PET-OMat-S (machine-learned potential) run on NiCoCu2In2 (P-6m2) finished: formation energy = 0.10 eV per atom
LDA run on BaCaNb2O6 (P4/mmm) (remark: doubtful: it includes the strain energy of another functional's geometry) finished: formation energy = -3.25 eV per atom
SCAN run on LuY (No. 221) (remark: doubtful: it includes the strain energy of another functional's geometry) finished: formation energy = 0.13 eV per atom
r2SCAN+rVV10 run on Zr4HgGeC2 (No. 187) (remark: doubtful: it includes the strain energy of another functional's geometry) finished: formation energy = -0.86 eV per atom
PET-MAD-S 1.6 (machine-learned potential) run on GeS (Ibam) (remark: doubtful: it includes the strain energy of another functional's geometry) finished: formation energy = -0.18 eV per atom [experiment: GeS (Pnma): formation enthalpy = -69 kJ/mol, or -0.358 eV/atom (298 K)]
r2SCAN run on BaMg2Pb (No. 123) finished: formation energy = -0.11 eV per atom
vdW-DF-cx run on Ni2CuSn (No. 25) finished: formation energy = -0.09 eV per atom
PW91 run on Al2AsSb (No. 160) (remark: doubtful: it includes the strain energy of another functional's geometry) finished: formation energy = -0.32 eV per atom
PBE+D3(BJ) run on NbPtS4 (No. 10) finished: formation energy = -0.65 eV per atom
PET-OMat-S (machine-learned potential) run on Pb2CGe (No. 156) finished: formation energy = 0.98 eV per atom
PBEsol run on lead metastannate (No. 99) finished: formation energy = -1.45 eV per atom
SevenNet-l3i5 (machine-learned potential) run on LiSn2Si4 (No. 38) (remark: doubtful: it includes the strain energy of another functional's geometry) finished: formation energy = 0.19 eV per atom
PBE+U run on Ag2Cr9O19 (C2/m) finished: formation energy = -1.77 eV per atom
PBEsol run on Ga5InN6 (No. 146) finished: formation energy = -0.47 eV per atom
revTPSS run on Pt2Ni2SiGe3 (No. 6) finished: formation energy = -0.50 eV per atom
PW91 run on BaSrHf2O6 (Amm2) (remark: doubtful: it includes the strain energy of another functional's geometry) finished: formation energy = -3.51 eV per atom
PET-OMat-S (machine-learned potential) run on CuCo2Ni (P3m1) finished: formation energy = 0.04 eV per atom
LAK run on Cr6ZnGeC2 (No. 123) (remark: doubtful: it includes the strain energy of another functional's geometry) finished: formation energy = 0.53 eV per atom
PBEsol run on Sc2InGaN4 (No. 166) finished: formation energy = -0.98 eV per atom
PBEsol run on Ag2GaAlS4 (Ama2) (remark: doubtful: it includes the strain energy of another functional's geometry) finished: formation energy = -0.54 eV per atom
PET-MAD-S 1.6 (machine-learned potential) run on Al3B5Ge (No. 38) finished: formation energy = 0.26 eV per atom
PBEsol run on TiZn2 (P63/mmc) (remark: doubtful: it includes the strain energy of another functional's geometry) finished: formation energy = -0.18 eV per atom
PET-OMat-S (machine-learned potential) run on WTiP2Cl2 (P-6m2) (remark: doubtful: it includes the strain energy of another functional's geometry) finished: formation energy = -0.08 eV per atom
PBE run on B3Al2Sb5 (No. 5) finished: formation energy = 0.27 eV per atom
PBE run on NaSrIn3P4 (No. 215) finished: formation energy = -0.30 eV per atom
RPBE run on NiGeS2 (No. 164) (remark: doubtful: it includes the strain energy of another functional's geometry) finished: formation energy = -0.02 eV per atom
PBE run on Sr6CN2Te (No. 123) finished: formation energy = -0.34 eV per atom
revTPSS run on SnSi3O8 (P3m1) (remark: doubtful: it includes the strain energy of another functional's geometry) finished: formation energy = -2.34 eV per atom
r2SCAN run on lead zirconate titanate 50/50 (No. 38) (remark: doubtful: it includes the strain energy of another functional's geometry) finished: formation energy = -2.68 eV per atom
r2SCAN run on MoSi2-type Au2Al finished: formation energy = -0.32 eV per atom [experiment: Au2Al (γ): formation enthalpy = -104.7 kJ/mol, or -0.3617 eV/atom]
SevenNet-l3i5 (machine-learned potential) run on Sc3InN4 (No. 65) finished: formation energy = -1.37 eV per atom
PBE run on SnGe4C (No. 156) (remark: doubtful: it includes the strain energy of another functional's geometry) finished: formation energy = 0.53 eV per atom